trigonal ordered Hg0.5Zn0.5S [P3m1, no. 156] by PBE0@PBE -> calculated smallest direct gap 1.911 eV